{"compound": "WTe2 (tungsten ditelluride)", "system": "2D sheet", "method": "TPSS", "CBM depth below vacuum [eV]": 3.6}
{"compound": "MoSe2 (molybdenum diselenide)", "system": "2D sheet, two layers, parallel, Se over Mo", "method": "HSE06@PBE", "remark": "doubtful", "CBM depth below vacuum [eV]": 3.6}
{"compound": "Sb2SeTe2", "system": "2D sheet, two layers, parallel, Te over Se", "method": "PBE+D3(BJ)", "remark": "doubtful", "CBM depth below vacuum [eV]": 4.9}
{"compound": "PbBr2", "system": "sheet, two layers, turned 180°, Br over a deeper Br", "method": "HSE06@PBE", "CBM depth below vacuum [eV]": 4.0}
{"compound": "ZrS2 (zirconium disulfide)", "system": "2D sheet, two layers, turned 180°, S over S", "method": "optB88-vdW", "CBM depth below vacuum [eV]": 5.8}
{"compound": "GeBiSbTe4", "system": "2D sheet, two layers, parallel, Te over Te", "method": "r2SCAN+rVV10", "remark": "doubtful", "CBM depth below vacuum [eV]": 5.3}
{"compound": "SnSe2 (tin diselenide)", "system": "2D sheet, two layers, parallel, Se over a deeper Se", "method": "LDA", "CBM depth below vacuum [eV]": 5.5}
{"compound": "SnSSe", "system": "2D sheet, two layers, turned 180°, Se over Se", "method": "rev-vdW-DF2", "remark": "doubtful", "CBM depth below vacuum [eV]": 5.8}
{"compound": "SiSSe", "system": "2D sheet", "method": "LDA+SOC", "remark": "doubtful", "CBM depth below vacuum [eV]": 5.6}
{"compound": "PtSSe", "system": "sheet", "method": "PBE+D3(BJ)", "remark": "doubtful", "CBM depth below vacuum [eV]": 4.8}
{"compound": "Bi2S3", "system": "sheet, two layers, parallel, S over Bi", "method": "PBE+D3", "CBM depth below vacuum [eV]": 5.4}
{"compound": "GaS (gallium(II) sulfide)", "system": "2D sheet, two layers, parallel, S over S", "method": "MS2", "CBM depth below vacuum [eV]": 3.9}
{"compound": "GaSe (gallium selenide)", "system": "2D sheet, two layers, turned 180°, Se over Se", "method": "r2SCAN+D3(BJ)", "CBM depth below vacuum [eV]": 3.7}
{"compound": "BiSbSe3", "system": "2D sheet, two layers, parallel, Se over Sb", "method": "PBEsol+D3", "remark": "doubtful", "CBM depth below vacuum [eV]": 5.1}
{"compound": "MoS2 (molybdenum disulphide)", "system": "2D sheet", "method": "LDA", "CBM depth below vacuum [eV]": 4.4}
{"compound": "Bi2Te2S", "system": "sheet, two layers, parallel, Te over S", "method": "rVV10", "CBM depth below vacuum [eV]": 4.7}
{"compound": "ZrSSe", "system": "2D sheet, two layers, turned 180°, S over Zr", "method": "r2SCAN+rVV10", "remark": "doubtful", "CBM depth below vacuum [eV]": 5.3}
{"compound": "Ga2TeSe", "system": "2D sheet", "method": "r2SCAN+rVV10", "remark": "doubtful", "CBM depth below vacuum [eV]": 4.1}
{"compound": "InTe", "system": "sheet", "method": "optB86b-vdW", "CBM depth below vacuum [eV]": 4.0}
{"compound": "MoSTe", "system": "2D sheet, two layers, turned 180°, S over a hollow", "method": "LDA", "remark": "doubtful", "CBM depth below vacuum [eV]": 3.5}
{"compound": "In2SeS", "system": "2D sheet, two layers, turned 180°, Se over In", "method": "HSE06", "remark": "doubtful", "CBM depth below vacuum [eV]": 4.5}
{"compound": "NiClBr", "system": "2D sheet, two layers, turned 180°, Cl over Ni", "method": "MS2", "remark": "doubtful", "CBM depth below vacuum [eV]": 4.3}
{"compound": "WS2 (tungsten disulfide)", "system": "2D sheet, two layers, turned 180°, S over W", "method": "HSE06", "CBM depth below vacuum [eV]": 3.7}
{"compound": "SnS2 (tin disulfide)", "system": "2D sheet, two layers, parallel, S over a deeper S", "method": "PBE+D3(BJ)", "CBM depth below vacuum [eV]": 5.2}
{"compound": "BiSbSe2Te", "system": "2D sheet, two layers, parallel, Se over Te", "method": "rVV10", "CBM depth below vacuum [eV]": 5.1}
{"compound": "WSeTe", "system": "2D sheet, two layers, parallel, Te over Se", "method": "HSE06@PBE", "remark": "doubtful", "CBM depth below vacuum [eV]": 4.1}
{"compound": "PtO2 (platinum dioxide)", "system": "2D sheet", "method": "HSE06@PBE", "CBM depth below vacuum [eV]": 5.0}
{"compound": "WSSe", "system": "2D sheet", "method": "LDA+SOC", "remark": "doubtful", "CBM depth below vacuum [eV]": 4.3}
{"compound": "MoSeTe", "system": "2D sheet, two layers, turned 180°, Te over Se", "method": "HSE06@PBE", "remark": "doubtful", "CBM depth below vacuum [eV]": 4.4}
{"compound": "Bi2SeTe2", "system": "2D sheet", "method": "LDA", "remark": "doubtful", "CBM depth below vacuum [eV]": 5.0}
{"compound": "SnSiCS", "system": "sheet, two layers, turned 180°, Sn over S", "method": "PBEsol", "remark": "doubtful", "CBM depth below vacuum [eV]": 3.6}
{"compound": "SnBiSbTe4", "system": "2D sheet", "method": "LDA", "remark": "doubtful", "CBM depth below vacuum [eV]": 4.5}